First-principles data

We ran r2SCAN+rVV10 on a surface Ru atom (bonded to 9 Ru, and to Si of the adsorbate; level with the adsorbate-free surface's top heavy atom) beside reacted Si(nPr)Cl3 (split into C3H7Cl2Si (on Ru) and Cl (on Ru)) on bare Ru(0001) (coverage 0.99 per nm²) (remark: other products may be lower) and found that its shortest bond length Ru-Ru is 2.59 Å, its longest bond length Ru-Ru is 2.76 Å and its bond length Ru-Si (to the adsorbate) is 2.29 Å.